* Ca2HfZrSb4 in #10, Zr_{Hf}^{×} center, 32-atom cell: SCAN+rVV10 electronic DOS in a window of about ±0.4 eV centered on the Fermi energy 0.235 states/eV per atom
* L12 Ni3Fe in Pm-3m: hybrid DFT (HSE06) electronic DOS in a window of about ±0.4 eV centered on the Fermi energy 0.262 states/eV per atom, spin polarization near the Fermi level -13.36 %, largest atomic spin magnetic moment 3.524 μB; vs observed: ordered moment = 2.97 μB (Cu3Au type, for Fe, ordered, neutron diffraction)
* La3GeN in #12: HSEsol electronic DOS in a window of about ±0.4 eV centered on the Fermi energy 0.607 states/eV per atom
* Mg14YSn in #38, Ag_{Mg} center (site 4 of 7), 1 in 42: DFT (PBEsol) electronic DOS in a window of about ±0.4 eV centered on the Fermi energy 0.464 states/eV per atom
* TaW4N5 in #8: MS0 electronic DOS in a window of about ±0.4 eV centered on the Fermi energy 0.440 states/eV per atom
* MgY3Ag4 in #123: r²SCAN+SOC electronic DOS in a window of about ±0.4 eV centered on the Fermi energy 0.677 states/eV per atom
* Nb2Te in #12, S_{Te} center (site 2 of 2), 1 in 12: HSEsol electronic DOS in a window of about ±0.4 eV centered on the Fermi energy 0.445 states/eV per atom
* SrMg6La5 in #12, Vac_{La}^{×} center (site 2 of 3), 24-atom cell: hybrid DFT (HSE06) electronic DOS in a window of about ±0.4 eV centered on the Fermi energy 0.948 states/eV per atom
* Sr2PdNiAs4 in #6: vdW-DF3-opt2 electronic DOS in a window of about ±0.4 eV centered on the Fermi energy 0.388 states/eV per atom
* TaW3S7Te in P3m1: HSE06+D3(BJ) electronic DOS in a window of about ±0.4 eV centered on the Fermi energy 0.174 states/eV per atom
* KNa2Ga3Te6 in #12: DFT-LDA electronic DOS in a window of about ±0.4 eV centered on the Fermi energy 0.403 states/eV per atom
* Ir2CoGa4 in #166: DFT (PBEsol) electronic DOS in a window of about ±0.4 eV centered on the Fermi energy 0.569 states/eV per atom
* HfNbSn2S8 in #6: MS-PBEl electronic DOS in a window of about ±0.4 eV centered on the Fermi energy 0.264 states/eV per atom
* MgLaAgSi2 in I-4m2: DFT (r2SCAN) electronic DOS in a window of about ±0.4 eV centered on the Fermi energy 0.366 states/eV per atom
* ordered Sn0.1875Si0.3125Ge0.5 in #6: DFT (PBEsol) electronic DOS in a window of about ±0.4 eV centered on the Fermi energy 0.084 states/eV per atom
* V3Se4 in P63/m: DFT (r2SCAN) electronic DOS in a window of about ±0.4 eV centered on the Fermi energy 0.565 states/eV per atom